Simulation summary

| compound | case | functional | remark | result |
|---|---|---|---|---|
| amorphous InGaZnO_x (In/Ga/Zn molar ratio 1/3/6) | O vacancy holding one H (charge 0; as H on metal; the missing O was bonded to 1 In, 1 Ga and 1 Zn; nearest metals Ga at 2.1 Å, Zn at 2.2 Å, In at 2.2 Å, Zn at 3.3 Å and Zn at 3.5 Å) | LAK on r²SCAN geometries | not checked against measurements; a learned potential made the glass; it may ionize in a larger cell; this form is never the stable one in HSE06 | square root of the second central moment of the full EPR spectrum due to In, Ga and H hyperfine interactions 159.3 mT; RMS field spread σB of the whole In, Ga and H EPR hyperfine pattern about its center of gravity (largest single-nucleus contribution excluded) 19.5 mT; spin participation ratio (as a fraction of a cell of about 150 atoms) 0.024 |
| amorphous InGaZnO_x (In/Ga/Zn molar ratio 1/4/1) | O vacancy holding one H (charge 0; as H on metal; the missing O was bonded to 1 In, 1 Ga and 1 Zn; nearest metals In at 1.9 Å, Ga at 1.9 Å, Zn at 2.3 Å, Ga at 3.5 Å and Ga at 3.7 Å) | LAK on r²SCAN geometries | not checked against measurements; a learned potential made the glass; it may ionize in a larger cell; this form is never the stable one in HSE06 | square root of the second central moment of the full EPR spectrum due to In, Ga and H hyperfine interactions 628.3 mT; RMS field spread σB of the whole In, Ga and H EPR hyperfine pattern about its center of gravity (largest single-nucleus contribution excluded) 89.2 mT; spin participation ratio (as a fraction of a cell of about 170 atoms) 0.050 |
| amorphous InGaZnO_x (In/Ga/Zn molar ratio 3/1/1) | O vacancy with one H 2.9 Å away (charge 0; as H on metal; the missing O was bonded to 2 In, 1 Ga and 1 Zn; the metals nearest to the vacant site are Ga at 1.6 Å, In at 2.2 Å, In at 2.3 Å, Zn at 2.4 Å and Ga at 3.2 Å) | HSE06 on r²SCAN geometries | not checked against measurements; a learned potential made the glass; the structure isn't a minimum in HSE06; it may ionize in a larger cell; this form is never the stable one in HSE06 | square root of the second central moment of the full EPR spectrum due to In, Ga and H hyperfine interactions 102.1 mT; RMS field spread σB of the whole In, Ga and H EPR hyperfine pattern about its center of gravity (largest single-nucleus contribution excluded) 15.0 mT; spin participation ratio (as a fraction of a cell of about 170 atoms) 0.030 |
| amorphous InGaZnO_x (In/Ga/Zn molar ratio 4/1/1) | O vacancy holding one H (charge 0; as H on metal; the missing O was bonded to 3 In; nearest metals Ga at 2.0 Å, In at 2.3 Å, In at 2.3 Å, In at 2.6 Å and In at 3.7 Å) | r2SCAN | not checked against measurements; a learned potential made the glass; the structure isn't a minimum in HSE06; it may ionize in a larger cell; this form is never the stable one in HSE06 | square root of the second central moment of the full EPR spectrum due to In, Ga and H hyperfine interactions 84.8 mT; RMS field spread σB of the whole In, Ga and H EPR hyperfine pattern about its center of gravity (largest single-nucleus contribution excluded) 23.3 mT; spin participation ratio (as a fraction of a cell of about 170 atoms) 0.039 |